Task: estimate the r²SCAN+rVV10 result for initially bare α-Al2O3(1-102), after replacing 4.1 O per nm² by 2 F each (1.22 nm² cell) (remark: a rebuilt layer, which a real surface needn't reach; from a provisional projection).
Answer: ⟨ICOHP⟩ of F–Al bonds, added F bound to 2 Al -5.06 eV and mean ICOBI per F–Al bond, added F with 2 Al neighbors 0.37

Task: estimate the ωB97M-V/SMD//B3LYP-D4 result for the second intermediate in the aqueous cleavage of the Ge-O bond of Ge(OH)3-OSiH3 (a cluster model of SiGe's oxide) by H3PO4 (1 further explicit water, etchant at 1 mol/L, associative path; at this point: adduct).
Answer: WBI of the Ge–O bond to the leaving group 0.36, IAO-derived charge of the germanium center 1.74 e and intrinsic atomic orbital (IAO) charge of the departing oxygen -0.82 e

Task: estimate the ωB97M-V/SMD//B3LYP-D4 result for the attack of H3PO4 on SiF3-OHf(OH)3 (a cluster representing hafnium silicate) that breaks the Si–O bond in water (3 additional explicit water molecules, 1 M etchant, associative mechanism) (remark: this method missed its lab check; includes the metal's uptake of water; the metal may hold too few waters; forms with a further bridge, which can be much lower, were left out).
Answer: Gibbs free energy of the reactant complex relative to the separated reactants at 25 °C -63.2 kJ/mol, G(TS1) − G(separated reactants) for Si–O formation at 25 °C -38.3 kJ/mol, ΔG(INT1, adduct) at 25 °C relative to separated reactants -62.0 kJ/mol, G_rel of the 2nd TS (H transfer, 25 °C, reference: reactants at infinite separation) -22.3 kJ/mol, ΔG(IM2) relative to isolated reactants (adduct, T = 25 °C) -42.2 kJ/mol and Gibbs energy ΔG of the Si–O bond-breaking transition state TS3 at 25 °C referenced to infinitely separated reactants -8.9 kJ/mol

Q: What does DFT-HSE06 give for a single H substituting for one O in amorphous In–Hf oxide of composition In:Hf = 5:1 (remark: a learned potential made the glass; not checked against measurements)?
A: The standard deviation over sites of the reaction energy per H for filling the vacancy from H2 gas, charge state 0 empty and +1 filled, Fermi level at the CBM is 0.39 eV and the standard deviation over sites of the reaction energy per H for filling the vacancy from H2 gas, charge state +2 empty and +1 filled, Fermi level at the CBM is 0.58 eV.

Task: estimate the harmonic transition-state theory on RPBE//rev-vdW-DF2 result for the reaction Al(CH3)F* → AlF* + CH3* on Pt(111) (remark: a bond is so stretched that an adsorbate may be little more than its pieces).
Answer: log10 of the rate constant of the forward reaction in s⁻¹ at 200 °C 12.6, log10 of the rate constant of the forward reaction in s⁻¹ at 300 °C 12.5 and log10 of the rate constant of the forward reaction in s⁻¹ at 400 °C 12.5

Task: estimate the DFT-HSE06 result for the V(O)–V(O) complex in low quartz (O2Si) (net spin moment: 1 μB for charge +3, 0 μB for charge +2, metastable defect configuration for charge +2) (remark: one charge is never the lowest (negative U); an unsure charge correction).
Answer: (3+/2+) charge transition level above the VBM 1.92 eV and (3+/2+) charge transition level below the CBM 5.91 eV

Q: What does r²SCAN+rVV10 give for a surface O atom (bonded to H and 2 Hf; 0.5 Å below the adsorbate-free surface's top heavy atom) beside reacted HCl (split into Cl (on Hf) and H (on O)) on clean amorphous HfO2 surface (adsorbed at a surface density of 0.84 × 10¹⁴ per cm²) (remark: one small patch, and a learned potential made the glass; other products may be lower)?
A: The bond distance R(O–H) is 0.96 Å, the length of the shortest oxygen–hafnium bond is 2.17 Å and the length of the longest oxygen–hafnium bond is 2.18 Å.

Q: What does r²SCAN+rVV10 give for a bilayer of ZrSSe (S-Zr-Se from the bottom) on HfSe2 with its upper layer shifted 5/6 of the cell's long diagonal from AbC CaB stacking (sites lettered from the bottom, anions in capitals, strained to a common lattice, AbC AbC is at 1/3) (remark: not checked against measurements)?
A: The stacking energy relative to AbC AbC is 53.81 meV per unit cell, the distance from the top atomic plane of the lower layer to the bottom atomic plane of the upper layer is 3.435 Å and the electrostatic potential difference (vacuum above minus vacuum below) is -102.6 mV.